Simulation summary

- tetragonal GaIrFe4 (P4/mmm): r²SCAN unscreened free-electron (Drude) plasma energy 4.81 eV, minimum unscreened plasma energy over polarizations 4.24 eV, energy of the lowest plasmon mode 15.99 eV, negative of the ratio of the real to the imaginary part of the permittivity at 633 nm 0.05, total solar absorptance of an opaque surface 39 %, luminous transmittance of a 10 nm thick film 21 %
- tetragonal GaMoHf2 (P4/mmm): r²SCAN unscreened free-electron (Drude) plasma energy 4.60 eV, minimum unscreened plasma energy over polarizations 4.23 eV, energy of the lowest plasmon mode 17.44 eV, total solar absorptance of an opaque surface 46 %, luminous transmittance of a 10 nm thick film 22 %, spectral extent of optical hyperbolicity 0.00 eV
- YScRuIr (F-43m): r²SCAN unscreened free-electron (Drude) plasma energy 6.25 eV, energy of the lowest plasmon mode 12.61 eV, negative of the ratio of the real to the imaginary part of the permittivity at 633 nm 0.40, total solar absorptance of an opaque surface 41 %, luminous transmittance of a 10 nm thick film 41 %, ⟨ε2^inter⟩ (800–2500 nm) 26
- tetragonal ZnRuFe2N (P4/mmm): r²SCAN unscreened free-electron (Drude) plasma energy 3.17 eV, minimum unscreened plasma energy over polarizations 2.10 eV, energy of the lowest plasmon mode 14.48 eV, total solar absorptance of an opaque surface 45 %, luminous transmittance of a 10 nm thick film 24 %, spectral extent of optical hyperbolicity 0.00 eV
- monoclinic Au2Cu4Y3 (C2/m): r²SCAN unscreened free-electron (Drude) plasma energy 5.08 eV, minimum unscreened plasma energy over polarizations 4.03 eV, energy of the lowest plasmon mode 11.98 eV, negative of the ratio of the real to the imaginary part of the permittivity at 633 nm 1.4, total solar absorptance of an opaque surface 30 %, luminous transmittance of a 10 nm thick film 48 %
- hexagonal TaAgS2 (P63/mmc): r²SCAN unscreened free-electron (Drude) plasma energy 1.57 eV, minimum unscreened plasma energy over polarizations 1.43 eV, energy of the lowest plasmon mode 20.40 eV, interband absorption onset energy 0.64 eV, total solar absorptance of an opaque surface 62 %, luminous transmittance of a 10 nm thick film 38 %
- tetragonal Cd2Cu9Ca (P4/mbm): r²SCAN unscreened free-electron (Drude) plasma energy 5.67 eV, minimum unscreened plasma energy over polarizations 5.14 eV, negative of the ratio of the real to the imaginary part of the permittivity at 633 nm 1.6, total solar absorptance of an opaque surface 22 %, luminous transmittance of a 10 nm thick film 37 %, ⟨ε2^inter⟩ (800–2500 nm) 47
- orthorhombic In3CuCa2 (Pmm2): r²SCAN unscreened free-electron (Drude) plasma energy 5.02 eV, minimum unscreened plasma energy over polarizations 3.34 eV, energy of the lowest plasmon mode 11.33 eV, negative of the ratio of the real to the imaginary part of the permittivity at 633 nm 0.45, total solar absorptance of an opaque surface 36 %, luminous transmittance of a 10 nm thick film 29 %
- rhombohedral Rh2Te3 (R-3c): r²SCAN unscreened free-electron (Drude) plasma energy 1.99 eV, energy of the lowest plasmon mode 18.84 eV, total solar absorptance of an opaque surface 48 %, luminous transmittance of a 10 nm thick film 19 %, spectral extent of optical hyperbolicity 0.00 eV, ⟨ε2^inter⟩ (800–2500 nm) 28
- cubic SnPdIrSc (F-43m): r²SCAN unscreened free-electron (Drude) plasma energy 5.22 eV, energy of the lowest plasmon mode 13.72 eV, total solar absorptance of an opaque surface 46 %, luminous transmittance of a 10 nm thick film 35 %, ⟨ε2^inter⟩ (800–2500 nm) 27
- tetragonal InPt4Mg3 (I4/mmm): r²SCAN unscreened free-electron (Drude) plasma energy 6.64 eV, minimum unscreened plasma energy over polarizations 5.85 eV, energy of the lowest plasmon mode 16.32 eV, negative of the ratio of the real to the imaginary part of the permittivity at 633 nm 0.38, total solar absorptance of an opaque surface 33 %, luminous transmittance of a 10 nm thick film 29 %
- Ba3YZn4 (P4/mmm): r²SCAN unscreened free-electron (Drude) plasma energy 3.81 eV, minimum unscreened plasma energy over polarizations 1.96 eV, energy of the lowest plasmon mode 8.96 eV, negative of the ratio of the real to the imaginary part of the permittivity at 633 nm 0.50, total solar absorptance of an opaque surface 38 %, luminous transmittance of a 10 nm thick film 36 %
- trigonal In2Cu2Mg (P-3m1): r²SCAN unscreened free-electron (Drude) plasma energy 5.91 eV, minimum unscreened plasma energy over polarizations 5.62 eV, energy of the lowest plasmon mode 12.37 eV, total solar absorptance of an opaque surface 38 %, luminous transmittance of a 10 nm thick film 9 %, spectral extent of optical hyperbolicity 0.00 eV
- rhombohedral Ga2CuMgSc4 (R-3m): r²SCAN unscreened free-electron (Drude) plasma energy 2.69 eV, minimum unscreened plasma energy over polarizations 2.62 eV, energy of the lowest plasmon mode 13.53 eV, total solar absorptance of an opaque surface 47 %, luminous transmittance of a 10 nm thick film 24 %, spectral extent of optical hyperbolicity 0.00 eV
- orthorhombic Ir4HfScSi2 (Amm2): r²SCAN unscreened free-electron (Drude) plasma energy 3.44 eV, minimum unscreened plasma energy over polarizations 2.60 eV, energy of the lowest plasmon mode 21.73 eV, total solar absorptance of an opaque surface 45 %, luminous transmittance of a 10 nm thick film 23 %, spectral extent of optical hyperbolicity 0.00 eV
- hexagonal Ga6Mg2Y (P6/mmm): r²SCAN unscreened free-electron (Drude) plasma energy 6.57 eV, minimum unscreened plasma energy over polarizations 6.31 eV, energy of the lowest plasmon mode 14.27 eV, negative of the ratio of the real to the imaginary part of the permittivity at 633 nm 0.43, total solar absorptance of an opaque surface 27 %, luminous transmittance of a 10 nm thick film 13 %